Simulation summary

Crystal & Symmetry & Functional & Remark & Formation enthalpy [eV/atom] \\
\hline
FePt$_{2}$Ga & I4/mmm, no. 139 & SCAN+rVV10 & doubtful: it includes the strain energy of another functional's geometry & -0.56 \\
MnRu$_{2}$Al$_{5}$ & I4/mmm, no. 139 & r2SCAN meta-GGA & doubtful: it includes the strain energy of another functional's geometry & -0.57 \\
In$_{6}$NSb$_{3}$As$_{2}$ & Cm, no. 8 & GGA-PBEsol & - & 0.02 \\
Zr$_{6}$MnSi$_{2}$ & P$\bar{6}$2m, no. 189 & PET-OMat-S (machine-learned potential) & - & -0.50 \\
CdHg$_{5}$Te$_{6}$ & P31m, no. 157 & r2SCAN meta-GGA & - & -0.25 \\
La$_{3}$AuGa$_{3}$Ge$_{2}$ & P$\bar{6}$2m, no. 189 & N12 & doubtful: it includes the strain energy of another functional's geometry & -0.76 \\
Sr$_{3}$PdSn$_{3}$Bi$_{2}$ & P$\bar{6}$2m, no. 189 & BEEF-vdW & doubtful: it includes the strain energy of another functional's geometry & -0.62 \\
BaSrIn & F$\bar{4}$3m, no. 216 & GGA-PBEsol & - & -0.23 \\
Sc$_{4}$HfCu$_{5}$ & P4/mmm, no. 123 & r2SCAN+SOC & doubtful: it includes the strain energy of another functional's geometry & -0.25 \\
RuAlGa & Fdd2 & TM & - & -0.63 \\
La$_{8}$GeSe$_{4}$S$_{3}$ & R$\bar{3}$m, no. 166 & r2SCAN meta-GGA & - & -2.21 \\
Ti$_{12}$CuNi$_{3}$ & I4/mmm, no. 139 & PET-OMat-S (machine-learned potential) & - & -0.17 \\